Relaxed structures from a DFT study of these cases:
- a Ga vacancy with added H near the interface of amorphous SiO2 on β-Ga2O3(-201)
- a Ga vacancy near the interface of amorphous SiO2 on β-Ga2O3(-201)

They can include metastable forms and reference structures, such as a clean host or a free molecule. Learned potentials proposed many of the starting structures, and made any amorphous part.

A periodic cell (Ga59HO156Si33, charge +2), relaxed in r2SCAN:
249
Lattice="10.5862 0 0 0.3246 10.5813 0 0 0 27.0751" pbc="T T T"
Ga 4.11 6.828 0.303
Ga 8.004 0.59 0.374
Ga 10.275 2.889 0.628
Ga 1.768 4.764 0.685
O 9.783 1.113 0.86
O 3.524 5.158 0.87
O 5.833 7.16 0.918
O 8.062 9.394 0.912
O 1.435 3.033 1.135
O 8.984 6.535 1.072
O 2.078 0.34 1.227
Ga 6.387 8.832 1.301
O 10.78 8.879 1.277
O 6.947 1.642 1.422
O 3.047 7.989 1.388
O 4.131 2.388 1.512
O 6.302 4.477 1.502
O 5.149 10.107 1.519
O 9.084 3.855 1.585
O 0.854 5.966 1.714
Ga 4.545 4.119 2.248
Ga 0.157 0.073 2.279
Ga 7.469 3.226 2.325
Ga 9.05 8.447 2.273
Ga 5.338 1.188 2.358
Ga 2.455 2.082 2.416
Ga 6.604 6.127 2.362
Ga 1.485 7.551 2.433
Ga 3.533 9.6 2.401
Ga 9.708 5.454 2.551
O 7.212 7.989 2.987
O 0.795 1.513 3.332
O 1.729 9.315 3.333
O 9.54 10.04 3.275
O 3.509 0.749 3.448
O 2.992 3.668 3.415
O 5.093 5.678 3.414
O 10.057 7.277 3.426
O 5.785 2.874 3.46
O 7.961 5.292 3.468
O 6.374 0.096 3.654
O 8.536 2.271 3.672
O 4.541 8.541 3.684
O 0.139 4.375 3.756
O 2.33 6.538 3.806
Ga 8.053 0.587 4.176
Ga 10.237 2.674 4.216
Ga 1.851 4.818 4.245
Ga 4.053 6.88 4.287
Ga 6.204 9.033 4.26
Ga 1.564 9.425 5.222
Ga 3.404 0.943 5.291
Ga 5.591 3.083 5.274
Ga 7.784 5.202 5.314
Ga 9.96 7.317 5.29
O 5.087 1.406 5.869
O 7.275 3.534 5.888
O 9.462 5.66 5.912
O 1.054 7.776 5.863
O 3.234 9.847 5.864
O 0.061 0.045 5.988
O 2.244 2.153 6.04
O 8.738 8.496 5.998
O 7.891 0.698 6.054
O 10.079 2.812 6.083
O 4.44 4.264 6.083
O 1.696 4.933 6.108
O 6.592 6.397 6.051
O 3.877 7.04 6.136
O 6.026 9.146 6.091
Ga 9.421 10.04 7.011
Ga 6.104 0.345 7.073
Ga 0.691 1.569 7.064
Ga 8.306 2.452 7.107
Ga 2.883 3.675 7.092
Ga 10.496 4.557 7.119
Ga 5.058 5.784 7.124
Ga 2.094 6.674 7.11
Ga 7.231 7.887 7.096
Ga 4.253 8.798 7.13
O 7.623 9.649 8.05
O 9.498 1.206 8.106
O 1.117 3.309 8.115
O 0.539 6.091 8.122
O 2.706 8.212 8.138
O 6.761 1.828 8.178
O 8.931 3.973 8.162
O 3.304 5.433 8.153
O 5.483 7.561 8.152
O 10.412 8.953 8.229
O 4.902 10.339 8.157
O 1.704 0.492 8.288
O 3.907 2.604 8.326
O 6.088 4.732 8.357
O 8.215 6.847 8.416
Ga 1.503 9.406 8.839
Ga 3.373 0.943 8.915
Ga 5.587 3.052 8.91
Ga 9.957 7.281 8.865
Ga 7.771 5.137 8.995
Ga 7.492 9.827 9.841
Ga 9.341 1.354 9.976
Ga 1 3.413 9.973
Ga 3.155 5.551 10.008
Ga 5.291 7.688 9.99
O 9.165 10.225 10.419
O 0.447 1.765 10.545
O 2.673 3.87 10.569
O 4.849 6.027 10.607
O 7.003 8.167 10.644
O 3.188 1.104 10.748
O 10.376 4.571 10.743
O 9.877 7.415 10.688
H 7.708 7.49 10.661
O 1.326 9.475 10.679
O 5.493 3.165 10.77
O 7.552 5.103 10.85
O 2.008 6.759 10.77
O 4.212 8.902 10.779
O 8.195 2.402 10.998
O 6.178 0.145 11.104
Ga 10.196 9.11 11.596
Ga 5.856 4.849 11.72
Ga 0.383 6.165 11.676
Ga 2.59 8.365 11.705
Ga 8.864 4.02 11.789
Ga 1.442 0.729 11.87
Ga 3.584 2.826 11.937
Ga 6.506 1.978 11.969
Ga 4.559 10.5 11.962
O 10.374 0.154 12.625
O 4.786 1.599 12.724
Ga 7.263 9.837 12.748
O 2.877 10.009 12.695
O 4.273 4.448 12.777
O 0.675 7.882 12.815
O 8.773 8.913 12.847
O 1.968 2.311 12.879
O 1.437 5.114 12.928
O 9.346 5.588 12.875
O 6.877 3.688 13.124
O 6.202 6.582 13.054
O 3.447 7.306 13.071
O 7.456 0.933 13.305
O 9.703 2.955 13.258
O 5.591 9.48 13.308
Ga 9.228 1.211 13.506
Ga 3.082 5.598 13.53
O 7.324 7.231 13.596
Ga 0.821 3.526 13.666
Ga 4.961 7.901 13.836
Si 8.604 6.225 14.137
Si 0.415 7.929 14.426
Si 6.894 3.841 14.777
O 9.543 7.301 14.883
O 0.759 9.41 14.948
O 7.849 5.141 15.059
O 1.444 6.886 15.086
O 0.678 4.185 15.376
O 9.295 0.602 15.476
O 7.541 2.536 15.489
O 5.441 4.062 15.468
O 4.894 7.276 15.489
O 3.077 5.232 15.565
Si 1.413 5.495 15.914
Si 0.486 10.504 16.091
O 1.183 1.162 16.28
Si 8.065 1.319 16.393
O 3.174 2.885 16.372
Si 4.116 4.188 16.372
O 3.941 9.43 16.827
O 6.898 0.342 16.906
Si 4.885 8.089 16.851
O 6.43 8.499 17.169
Si 2.126 2.063 17.291
O 0.897 5.856 17.373
O 0.374 9.662 17.439
O 8.932 1.768 17.659
O 4.402 4.668 17.889
Si 6.777 9.812 18.042
O 4.246 7.229 18.071
O 3.102 1.148 18.169
O 8.079 4.146 18.183
O 1.281 2.973 18.328
Si 3.82 10.186 18.277
O 9.122 6.436 18.714
Si 4.841 5.942 18.838
O 6.446 6.118 18.798
Si 10.743 6.278 18.756
O 5.369 10.152 18.83
Si 8.458 2.734 18.863
Si 0.953 9.264 18.917
Si 7.879 5.469 19.107
O 8.008 9.543 19.054
O 2.538 9.552 19.067
O 0.755 7.694 19.199
O 7.103 2.147 19.534
Si 0.623 3.473 19.742
O 0.535 5.089 19.769
O 9.719 2.841 19.855
O 10.545 10.117 19.876
O 4.28 5.892 20.348
Si 9.002 9.799 20.319
O 7.873 4.98 20.644
Si 6.932 1.552 21.049
O 1.425 3.061 21.055
O 8.081 0.438 21.166
O 5.461 0.912 21.244
O 9.112 8.535 21.324
O 3.302 10.296 21.725
Si 7.281 4.357 22.026
Si 4.375 5.597 21.962
O 7.309 2.741 22.065
Si 4.136 0.819 22.168
O 3.532 2.297 22.246
O 5.72 4.732 22.183
Si 2.328 3.344 22.365
O 3.016 4.805 22.37
O 0.893 8.783 22.552
Si 9.835 8.637 22.782
Si 2.162 9.784 22.828
O 4.507 6.892 22.934
O 8.258 4.914 23.177
O 1.177 0.585 23.318
O 9.28 9.985 23.512
O 9.333 7.329 23.596
O 4.613 0.466 23.672
O 1.43 3.108 23.723
O 3.071 9.202 24.029
Si 8.265 6.214 24.135
O 6.732 6.651 24.255
Si 0.892 1.731 24.394
Si 5.215 7.169 24.399
O 9.898 1.607 24.745
O 5.505 8.74 24.749
Si 4.41 9.897 24.657
Si 8.986 0.237 24.892
O 8.701 5.79 25.621
O 4.277 6.619 25.587
O 7.662 0.706 25.665
O 1.624 1.442 25.834
O 9.93 9.71 25.931
O 4.072 10.527 26.116
O 0.235 7.223 26.318
O 1.814 9.37 26.342
Si 2.245 0.184 26.66
O 10.714 4.63 26.719
Si 0.378 8.777 26.693
Si 9.783 6.037 26.763

A periodic cell (Ga59HO156Si33), relaxed in r2SCAN:
249
Lattice="10.5862 0 0 0.3246 10.5813 0 0 0 27.0751" pbc="T T T"
Ga 4.112 6.848 0.321
Ga 8.007 0.594 0.393
Ga 10.275 2.893 0.664
Ga 1.772 4.768 0.701
O 9.796 1.108 0.85
O 3.528 5.17 0.84
O 5.839 7.176 0.917
O 8.063 9.393 0.908
O 1.445 3.027 1.113
O 8.978 6.54 1.074
O 2.082 0.326 1.227
Ga 6.391 8.84 1.346
O 10.779 8.883 1.28
O 6.953 1.644 1.425
O 3.046 8.004 1.397
O 4.131 2.381 1.482
O 6.309 4.479 1.473
O 5.148 10.112 1.533
O 9.081 3.865 1.592
O 0.848 5.98 1.703
Ga 4.571 4.091 2.224
Ga 0.167 0.076 2.294
Ga 7.454 3.239 2.326
Ga 6.599 6.105 2.348
Ga 9.051 8.453 2.285
Ga 5.327 1.213 2.353
Ga 2.488 2.096 2.409
Ga 3.541 9.606 2.433
Ga 1.495 7.545 2.453
Ga 9.706 5.461 2.562
O 7.219 7.993 2.993
O 0.802 1.53 3.313
O 1.726 9.316 3.342
O 9.538 10.05 3.271
O 2.992 3.683 3.399
O 5.094 5.678 3.405
O 10.063 7.284 3.431
O 3.499 0.742 3.461
O 5.792 2.871 3.467
O 7.965 5.305 3.472
O 6.379 0.091 3.647
O 8.546 2.272 3.664
O 0.15 4.377 3.747
O 4.556 8.533 3.689
O 2.345 6.534 3.803
Ga 8.047 0.6 4.181
Ga 10.242 2.679 4.216
Ga 1.863 4.818 4.25
Ga 4.067 6.87 4.295
Ga 6.213 9.037 4.278
Ga 1.562 9.422 5.24
Ga 3.407 0.937 5.303
Ga 5.593 3.077 5.275
Ga 7.781 5.204 5.319
Ga 9.958 7.319 5.302
O 5.092 1.398 5.87
O 7.28 3.533 5.884
O 9.465 5.655 5.904
O 1.054 7.77 5.859
O 3.238 9.836 5.864
O 0.056 0.05 5.98
O 2.244 2.151 6.039
O 6.59 6.401 6.049
O 8.73 8.501 5.994
O 7.889 0.698 6.058
O 10.083 2.815 6.08
O 4.441 4.262 6.08
O 1.697 4.932 6.107
O 3.879 7.037 6.139
O 6.027 9.147 6.102
Ga 9.418 10.044 7.023
Ga 6.101 0.347 7.096
Ga 0.69 1.569 7.072
Ga 8.304 2.455 7.114
Ga 2.887 3.673 7.099
Ga 10.496 4.557 7.123
Ga 5.059 5.779 7.132
Ga 2.093 6.673 7.114
Ga 7.228 7.888 7.111
Ga 4.25 8.794 7.145
O 9.501 1.211 8.1
O 1.12 3.31 8.11
O 3.3 5.428 8.149
O 0.536 6.093 8.119
O 2.7 8.208 8.138
O 7.623 9.649 8.066
O 6.759 1.836 8.178
O 8.931 3.975 8.158
O 5.484 7.556 8.154
O 10.423 8.944 8.209
O 4.894 10.339 8.156
O 1.709 0.478 8.274
O 3.915 2.596 8.321
O 6.097 4.722 8.348
O 8.226 6.835 8.396
Ga 3.369 0.941 8.928
Ga 5.585 3.053 8.935
Ga 9.959 7.285 8.878
Ga 1.5 9.4 8.86
Ga 7.773 5.137 9.008
Ga 7.514 9.81 9.874
Ga 9.357 1.352 9.983
Ga 1.002 3.413 9.976
Ga 3.145 5.546 10.011
Ga 5.293 7.672 10.001
O 9.197 10.22 10.392
O 0.468 1.761 10.523
O 2.678 3.859 10.556
O 4.845 6.002 10.577
O 7.009 8.142 10.629
O 3.202 1.098 10.749
O 10.37 4.567 10.734
O 9.872 7.417 10.69
H 7.717 7.477 10.742
O 1.331 9.46 10.686
O 5.498 3.155 10.787
O 2.01 6.748 10.79
O 4.22 8.883 10.786
O 7.552 5.091 10.852
O 8.206 2.38 11.018
O 6.194 0.123 11.126
Ga 10.187 9.131 11.64
Ga 0.361 6.169 11.684
Ga 2.594 8.372 11.734
Ga 8.86 4.014 11.799
Ga 5.85 4.867 11.752
Ga 1.476 0.723 11.872
Ga 3.602 2.789 11.927
Ga 6.495 1.946 12.001
Ga 4.581 10.468 12.001
O 10.438 0.181 12.624
O 2.896 10.004 12.71
O 4.785 1.569 12.752
O 4.245 4.407 12.77
O 0.686 7.87 12.819
Ga 7.311 9.772 12.794
O 1.978 2.315 12.875
O 1.415 5.108 12.935
O 9.374 5.565 12.884
O 8.84 8.933 12.886
O 6.879 3.647 13.123
O 3.444 7.303 13.102
O 6.067 6.286 13.172
O 7.441 0.917 13.342
O 9.693 2.942 13.263
O 7.28 7.127 13.333
O 5.621 9.4 13.312
Ga 9.217 1.182 13.432
Ga 3.072 5.585 13.475
Ga 0.81 3.509 13.651
Ga 5.045 7.778 13.806
Si 8.53 6.269 14.061
Si 0.351 7.925 14.413
Si 6.887 3.868 14.76
O 9.486 7.299 14.869
O 7.827 5.171 15.031
O 0.727 9.398 14.957
O 1.378 6.89 15.102
O 0.689 4.148 15.381
O 9.284 0.613 15.487
O 7.529 2.578 15.519
O 5.428 4.066 15.467
O 4.903 7.285 15.514
O 3.058 5.249 15.557
Si 1.39 5.487 15.888
Si 0.467 10.511 16.073
O 1.175 1.164 16.279
Si 8.058 1.341 16.375
O 3.167 2.904 16.396
Si 4.102 4.215 16.353
Si 4.882 8.117 16.848
O 3.943 9.463 16.833
O 6.887 0.372 16.913
O 6.423 8.527 17.198
Si 2.104 2.077 17.284
O 0.888 5.822 17.369
O 0.368 9.687 17.442
O 8.91 1.775 17.667
O 4.394 4.703 17.876
Si 6.767 9.85 18.047
O 4.243 7.274 18.089
O 3.067 1.165 18.187
O 8.041 4.156 18.19
O 1.251 2.974 18.335
Si 3.812 10.21 18.279
Si 10.735 6.278 18.731
O 9.112 6.443 18.703
Si 4.829 5.969 18.825
O 6.436 6.144 18.812
O 5.36 10.198 18.841
Si 8.427 2.741 18.858
Si 0.955 9.268 18.901
Si 7.865 5.485 19.103
O 2.538 9.552 19.07
O 7.996 9.581 19.07
O 0.748 7.696 19.173
O 7.079 2.156 19.552
Si 0.591 3.487 19.737
O 0.511 5.103 19.771
O 9.685 2.862 19.857
O 10.557 10.113 19.882
O 4.271 5.899 20.34
Si 9.011 9.818 20.319
O 7.872 5.004 20.647
Si 6.948 1.557 21.068
O 1.371 3.085 21.068
O 8.126 0.473 21.171
O 5.504 0.872 21.302
O 9.103 8.555 21.329
O 3.322 10.276 21.717
Si 4.374 5.601 21.949
Si 7.285 4.374 22.025
O 3.534 2.307 22.116
O 7.315 2.757 22.075
Si 4.131 0.826 22.16
O 5.72 4.737 22.174
Si 2.33 3.342 22.338
O 3.019 4.803 22.359
O 0.893 8.78 22.542
Si 9.834 8.651 22.784
Si 2.167 9.779 22.815
O 4.506 6.892 22.921
O 8.26 4.928 23.177
O 1.184 0.59 23.275
O 9.294 10.001 23.515
O 9.329 7.341 23.592
O 4.513 0.558 23.708
O 1.487 3.087 23.724
O 3.063 9.203 24.025
Si 8.267 6.224 24.146
O 6.731 6.652 24.254
Si 0.936 1.711 24.393
Si 5.223 7.206 24.378
O 5.543 8.793 24.603
Si 4.404 9.908 24.645
O 9.944 1.599 24.751
Si 9.012 0.243 24.907
O 8.708 5.798 25.623
O 4.289 6.721 25.588
O 7.691 0.725 25.671
O 1.696 1.399 25.802
O 9.941 9.698 25.924
O 4.098 10.447 26.14
O 0.232 7.222 26.315
O 1.817 9.354 26.338
Si 2.272 0.148 26.676
O 10.713 4.631 26.721
Si 0.382 8.77 26.706
Si 9.787 6.034 26.782

A periodic cell (Ga59HO156Si33, charge +2), relaxed in r2SCAN:
249
Lattice="10.5862 0 0 0.3246 10.5813 0 0 0 27.0751" pbc="T T T"
Ga 4.108 6.826 0.293
Ga 8.011 0.596 0.36
Ga 10.276 2.896 0.627
Ga 1.772 4.763 0.678
O 9.791 1.117 0.844
O 3.523 5.165 0.862
O 5.83 7.167 0.898
O 8.067 9.397 0.887
O 1.431 3.037 1.138
O 8.987 6.551 1.069
O 2.076 0.33 1.222
Ga 6.392 8.835 1.266
O 10.786 8.881 1.268
O 6.965 1.638 1.416
O 3.046 7.991 1.381
O 4.127 2.384 1.472
O 6.31 4.486 1.462
O 5.154 10.104 1.517
O 9.092 3.866 1.581
O 0.851 5.962 1.704
Ga 4.571 4.092 2.207
Ga 0.164 0.082 2.268
Ga 5.33 1.214 2.314
Ga 7.459 3.244 2.29
Ga 6.598 6.112 2.333
Ga 9.051 8.445 2.25
Ga 2.485 2.096 2.399
Ga 1.487 7.545 2.418
Ga 3.531 9.606 2.389
Ga 9.711 5.456 2.539
O 7.212 7.996 2.963
O 0.801 1.517 3.328
O 1.72 9.313 3.328
O 9.535 10.048 3.255
O 3.495 0.74 3.442
O 5.796 2.88 3.447
O 3.003 3.669 3.423
O 5.1 5.677 3.408
O 10.064 7.284 3.417
O 7.972 5.315 3.464
O 6.357 0.123 3.649
O 8.535 2.302 3.668
O 4.521 8.551 3.684
O 10.716 4.393 3.778
O 2.314 6.546 3.808
Ga 8.044 0.615 4.123
Ga 10.241 2.68 4.197
Ga 1.858 4.818 4.225
Ga 4.046 6.875 4.247
Ga 6.195 9.047 4.201
Ga 5.591 3.093 5.236
Ga 1.561 9.423 5.202
Ga 3.392 0.956 5.264
Ga 7.795 5.189 5.294
Ga 9.974 7.301 5.268
O 5.066 1.429 5.874
O 7.263 3.542 5.915
O 9.453 5.669 5.947
O 1.043 7.791 5.889
O 3.219 9.866 5.873
O 0.071 0.042 6
O 7.904 0.719 6.018
O 2.238 2.156 6.047
O 8.757 8.479 5.993
O 6.026 9.151 6.045
O 10.08 2.814 6.086
O 4.451 4.256 6.1
O 1.694 4.934 6.108
O 6.612 6.383 6.054
O 3.863 7.035 6.106
Ga 6.114 0.341 6.99
Ga 7.231 7.895 7.038
Ga 9.426 10.038 6.981
Ga 0.694 1.569 7.064
Ga 8.322 2.445 7.083
Ga 2.882 3.674 7.081
Ga 10.506 4.553 7.11
Ga 5.062 5.787 7.097
Ga 2.102 6.673 7.083
Ga 4.251 8.796 7.07
O 7.656 9.678 7.963
O 9.495 1.211 8.12
O 1.112 3.313 8.129
O 0.555 6.085 8.142
O 5.46 7.554 8.072
O 2.726 8.204 8.15
O 6.775 1.785 8.193
O 8.938 3.968 8.182
O 3.303 5.44 8.151
O 4.935 10.323 8.163
O 1.709 0.502 8.299
O 3.892 2.601 8.328
O 10.4 8.976 8.263
O 6.083 4.741 8.377
O 8.197 6.873 8.476
Ga 5.588 3.036 8.836
Ga 1.516 9.408 8.815
Ga 3.388 0.929 8.909
Ga 9.977 7.284 8.854
Ga 7.775 5.123 9.001
Ga 7.418 10.004 9.717
H 7.542 7.648 9.783
Ga 5.202 7.795 9.88
Ga 9.318 1.382 9.982
Ga 0.98 3.431 9.981
Ga 3.137 5.587 9.99
O 6.955 8.279 10.277
O 9.073 10.27 10.483
O 0.412 1.792 10.582
O 2.651 3.913 10.581
O 4.834 6.125 10.582
O 3.16 1.14 10.747
O 5.465 3.155 10.713
O 9.929 7.428 10.684
O 1.344 9.503 10.669
O 10.371 4.595 10.8
O 4.188 8.976 10.775
O 7.522 5.118 10.871
O 2.047 6.79 10.853
O 8.182 2.449 11.017
O 6.133 0.24 11.062
Ga 5.787 4.827 11.544
Ga 10.229 9.116 11.5
Ga 0.397 6.183 11.71
Ga 2.638 8.398 11.735
Ga 8.844 4.056 11.842
Ga 1.4 0.717 11.868
Ga 3.558 2.823 11.913
Ga 6.492 2.072 11.98
Ga 4.496 10.56 11.975
O 7.693 7.579 12.419
O 10.312 0.083 12.627
Ga 7.195 10.027 12.637
O 4.788 1.635 12.741
O 4.314 4.474 12.726
O 2.849 10.023 12.731
O 0.617 7.903 12.834
O 8.49 8.739 12.753
O 1.957 2.312 12.879
O 1.482 5.147 12.958
O 9.342 5.574 12.975
O 6.897 3.732 13.147
O 3.665 7.308 13.074
O 7.489 0.988 13.301
O 9.727 2.965 13.283
O 5.608 9.5 13.281
Ga 9.266 1.232 13.519
Ga 3.144 5.628 13.518
Ga 0.845 3.551 13.672
O 7.159 7.035 13.653
Ga 5.119 7.939 13.938
Si 8.569 6.193 14.235
Si 0.396 7.928 14.449
Si 6.89 3.827 14.805
O 9.507 7.333 14.902
O 0.745 9.408 14.963
O 1.449 6.896 15.076
O 7.84 5.115 15.177
O 0.687 4.199 15.383
O 9.289 0.595 15.478
O 7.521 2.512 15.506
O 5.423 4.044 15.459
O 5.002 7.208 15.529
O 3.095 5.25 15.562
Si 1.431 5.506 15.912
Si 0.477 10.5 16.107
O 1.175 1.155 16.283
Si 8.062 1.304 16.407
O 3.148 2.894 16.353
Si 4.108 4.18 16.373
O 3.993 9.378 16.816
O 6.903 0.315 16.911
Si 4.941 8.043 16.892
O 6.479 8.464 17.21
Si 2.131 2.05 17.286
O 0.919 5.874 17.369
O 0.365 9.653 17.451
O 8.939 1.746 17.667
O 4.404 4.638 17.894
O 3.14 1.123 18.113
O 4.265 7.192 18.087
Si 6.803 9.796 18.068
O 8.105 4.125 18.191
O 1.3 2.943 18.343
Si 3.843 10.162 18.256
O 9.131 6.423 18.708
O 6.457 6.076 18.801
Si 10.753 6.272 18.757
O 5.383 10.127 18.833
Si 8.473 2.713 18.877
Si 4.853 5.899 18.856
Si 0.964 9.257 18.925
O 2.553 9.542 19.037
Si 7.898 5.447 19.115
O 8.037 9.547 19.071
O 0.762 7.689 19.208
O 7.115 2.129 19.544
Si 0.636 3.458 19.751
O 0.543 5.073 19.755
O 9.737 2.817 19.863
O 10.573 10.119 19.89
Si 9.032 9.797 20.34
O 4.287 5.858 20.357
O 7.897 4.964 20.652
Si 6.948 1.539 21.065
O 1.438 3.064 21.065
O 8.11 0.438 21.18
O 5.484 0.887 21.249
O 9.139 8.524 21.327
O 3.32 10.281 21.718
Si 7.302 4.348 22.04
Si 4.392 5.585 21.978
O 7.324 2.732 22.073
Si 4.149 0.807 22.168
O 3.554 2.289 22.214
O 5.741 4.724 22.186
Si 2.35 3.333 22.372
O 3.036 4.795 22.388
O 0.915 8.768 22.552
Si 9.858 8.624 22.791
Si 2.184 9.771 22.831
O 4.525 6.893 22.926
O 8.28 4.903 23.185
O 1.202 0.575 23.312
O 9.3 9.975 23.505
O 9.353 7.315 23.595
O 4.611 0.474 23.677
O 1.457 3.094 23.725
O 3.095 9.188 24.026
Si 8.278 6.208 24.142
O 6.744 6.644 24.238
Si 0.912 1.717 24.395
Si 5.232 7.173 24.396
O 9.916 1.599 24.728
O 5.535 8.745 24.729
Si 4.429 9.892 24.659
Si 9 0.234 24.885
O 7.674 0.707 25.647
O 8.703 5.792 25.63
O 4.285 6.629 25.575
O 1.644 1.433 25.83
O 9.941 9.708 25.922
O 4.086 10.509 26.119
O 0.242 7.222 26.309
O 1.824 9.366 26.328
Si 2.259 0.174 26.659
O 10.719 4.631 26.708
Si 0.389 8.775 26.687
Si 9.792 6.039 26.768
